Calculated properties

We ran r²SCAN+rVV10 on Al(NMe2)3 adsorbed on bare Cu(111) (molecularly adsorbed at 0.67 per nm²) (remark: this method missed its lab check; counts from the monomer, though the vapour can be largely dimers) and found that its adsorption energy (negative if bound) is -2.09 eV.

We ran r²SCAN ΔSCF on r²SCAN+rVV10 geometries on a C atom (in C6H10; bonded to 2 C, and to Si of the surface; one of 2 alike) of reacted 3-hexyne (inserted into a surface Si-Si bond) on OH/H-terminated Si(100)-(2×1) (one of each per dimer, all OH on the same side of the dimer row) (at a coverage of 0.85/nm²) (remark: other products may be lower) and found that its core-level C 1s binding energy (from the vacuum level of the adsorbate-free surface, calibrated to one measured line) is 288.17 eV.

When an O atom (bonded to 1 In, 1 Ga and 2 Zn; 3.82 Å from the defect) at interstitial H (charge +1; as a hydroxyl; nearest metals Zn at 2.4 Å, Zn at 2.5 Å, Zn at 2.6 Å, In at 2.8 Å and In at 3.6 Å) in amorphous indium gallium zinc oxide with an atomic ratio of In:Ga:Zn = 4:2:3 is calculated with LAK on r²SCAN geometries (remark: such values missed their lab check; a learned potential made the glass; includes a lasting rearrangement of the glass), the quadrupole coupling C_Q of ¹⁷O is -1.25 MHz.

When the O + Cd system (two neutral atoms in free space) (lowest electronic state found, relative to the separated-atom limit) is calculated with scalar-relativistic PBE0 (remark: not checked against measurements), the interaction energy (1.8 Å apart) is -0.561 eV and the interaction energy (2 Å apart) is -1.020 eV.